Simulation summary

## otherwise H-covered 4H-SiC(11-20), reaction SiCl3CH3(g) → SiCl2CH3* + Cl* (dissociative adsorption; SiCl2CH3 goes to the C atom and Cl to the Si atom) at two bonded surface atoms (bare Si and bare C), 1.07 nm² cell
r2SCAN+rVV10 results
new Si-C bond length in the product: 1.98 angstrom
new Cl-Si bond length in the product: 2.08 angstrom